Simulation summary

compound, space group, case, method, remark, result
cubic perovskite strontium ferrate(IV), -, "zinc at the iron position, site fraction 1/8", r2SCAN, -, cell length a 3.831 angstrom; average distance from the dopant site to its 6 nearest neighbors 2.031 angstrom; ΔV/V (per-atom volumes) 0.394 %
Ag3TeSe3Cl, "R3m, rhombohedral", -, HSE06, -, cell length a 8.172 angstrom; lattice constant c 11.95 angstrom; density ρ 5.217 g/cm^3; average nearest-neighbor distance ⟨d_NN⟩ 2.578 angstrom; average distance from Cl to its 3 nearest neighbors 2.646 angstrom
Cs2TcBr6, "Fm-3m, cubic", "(110) facet, 3.7 Å slab", optB88-vdW, -, electronic DOS in a window of about ±0.2 eV centered on the Fermi energy 1.799 states/eV per atom
IrRh2Zn, "I-4m2, tetragonal", -, PBEsol, -, elastic constant C13 211.0 GPa; elastic constant C33 367.7 GPa; elastic constant C44 154.6 GPa; Poisson's ratio (Voigt–Reuss–Hill average) 0.310; polycrystalline longitudinal sound velocity 5.434 km/s; transverse acoustic velocity v_T in polycrystalline form 2.850 km/s
Ti2TaBi, P4/mmm, "(110) surface, 4.9 Å film", r2SCAN, -, electronic DOS in a window of about ±0.2 eV centered on the Fermi energy 1.368 states/eV per atom
CaNi4Sb2, "I4/mcm, tetragonal", "(101) facet, 13.5 Å slab", HSE06, -, E_vac − E_F 3.9 eV
ordered Ta0.375Nb0.625, "Im-3m, cubic", -, PBEsol, -, Γ-point frequency of the computational cell's topmost phonon branch 206.9 cm-1; Poisson's ratio (Voigt–Reuss–Hill average) 0.386; polycrystalline longitudinal sound velocity 4.624 km/s; transverse acoustic velocity v_T in polycrystalline form 1.990 km/s; Debye temperature (elastic) 257.4 K
ZrAgAl, "Cmcm, orthorhombic", "(001) facet, 10.8 Å slab", r2SCAN, -, E_vac − E_F 3.9 eV
MgPtAgGa, "F-43m, cubic", "(110) facet, 6.7 Å slab", r2SCAN+SOC, doubtful: it includes the strain energy of another functional's geometry, surface energy σ 0.9 J/m²
HfCu2Al, "P63/mmc, hexagonal", "neutral vacancy on the copper sublattice, calculated in a cell of 32 atoms", r2SCAN+D3(BJ)-ATM, -, electronic DOS in a window of about ±0.4 eV centered on the Fermi energy 0.372 states/eV per atom
Au2Zn2Al, Cmc21, -, HSE12, -, computed electronic band gap 0.0 eV
TaMo3Se8, "Pm, monoclinic", "freestanding sheet, 1-layer slab", HSE06, -, E_vac − E_F 5.5 eV
RbMnVBr6, "P312, trigonal", "(11-20) facet, 6.7 Å slab", HSE06, -, E_vac − E_CBM 4.7 eV
ordered Zr0.5Ti0.5Sb, "P21, monoclinic", -, PET-OMat-S (machine-learned potential), -, atomic volume 21 Å³ per atom
Mg4IrPtSi2, P-6m2, "(11-20) surface, 10.5 Å film", LDA, -, computed electronic band gap 0.0 eV
HfNb2Te6, "C2/m, monoclinic", -, SOGGA, -, electronic DOS in a window of about ±0.4 eV centered on the Fermi energy 0.570 states/eV per atom
Li3Tl2Br5, "C2/m, monoclinic", "neutral vacancy on the bromine sublattice (site 1 of 3), calculated in a cell of 30 atoms", r2SCAN, -, "avg. 1NN radial relaxation around the defect (+ outward, − inward) -0.039 angstrom; greatest distance moved by any host atom 0.218 angstrom"
In7GaAs5Sb3, Pm, "Ge substituting for As (site 4 of 5), 1 in 10", r2SCAN, -, cell length a 6.211 angstrom; lattice constant b 4.384 angstrom; lattice constant c 17.68 angstrom; average distance from the dopant site to its 4 nearest neighbors 2.569 angstrom; ΔV/V (per-atom volumes) -0.108 %
SrLaNSe, "Pca21, orthorhombic", -, sX-LDA, -, computed electronic band gap 2.0 eV
Pb5SSe3Te, "Cm, monoclinic", "neutral vacancy on the lead sublattice (next to 2 S, 3 Se and 1 Te), 30 atoms per supercell, pure elements as reference", SCAN+rVV10, doubtful: it includes the strain energy of another functional's geometry, formation energy 2.1 eV
Ga2AlN2As, P3m1, -, HSE06, -, electronic DOS in a window of about ±0.4 eV centered on the Fermi energy 0.077 states/eV per atom; Voigt–Reuss–Hill shear modulus 63.90 GPa; Young's modulus (Voigt–Reuss–Hill average) 164.9 GPa; elastic constant C11 212.9 GPa; elastic constant C12 93.72 GPa; elastic constant C13 76.13 GPa
TaNb14Mo, "P4/mmm, tetragonal", "neutral vacancy on the niobium sublattice (site 2 of 5), 32 atoms per supercell, pure elements as reference", vdW-DF3-opt1, doubtful: it includes the strain energy of another functional's geometry, formation energy 2.7 eV
Sb5As3Se12, "Pm, monoclinic", -, PET-OMat-S+D3(BJ) (machine-learned potential), -, Γ-point frequency of the computational cell's topmost phonon branch 248.3 cm-1; mixing enthalpy with respect to Pnma Sb2Se3 and Pnma As2Se3 11.35 meV per atom
tetragonal chromium monoboride, -, "(100) facet, 5.8 Å slab", r2SCAN, doubtful: it includes the strain energy of another functional's geometry, surface energy σ 3.8 J/m²
V3Co, Pm-3n, -, mBEEF, -, electronic DOS in a window of about ±0.4 eV centered on the Fermi energy 0.949 states/eV per atom
Pd2NiAu, "R-3m, rhombohedral", "(11-20) facet, 8.3 Å slab", PBEsol, -, E_vac − E_F 4.9 eV
Y3RhGa3Sn2, -, "(10-10) film, about 12 Å thick (on the ordered crystal's own axes), with Ge for the outermost Sn", SG4, -, computed electronic band gap 0.0 eV
Au5Cu, "P-62m, hexagonal", "neutral vacancy on the gold sublattice (next to 10 Au and 2 Cu), 36-site supercell, μ_Cu at the Cu-rich limit", PBEsol, -, formation energy 0.7 eV
C49 hafnium digermanide, -, "(100) facet, 3.8 Å slab", r2SCAN, doubtful, electronic DOS in a window of about ±0.2 eV centered on the Fermi energy 0.587 states/eV per atom
MnSnSb2O8, "Cmmm, orthorhombic", -, HSE06, not the ground state; doubtful, computed electronic band gap 0.3 eV
Mg4ScRh5, "P4/mmm, tetragonal", -, SevenNet-0 (machine-learned potential), -, atomic volume 16 Å³ per atom
TiWSi4, "C2/m, monoclinic", "(001) facet, 14.1 Å slab", r2SCAN, -, average nearest-neighbor distance ⟨d_NN⟩ 2.470 angstrom; vertical distance between the film's topmost and bottommost nuclei 12.88 angstrom; minimum nearest-neighbour distance 2.342 angstrom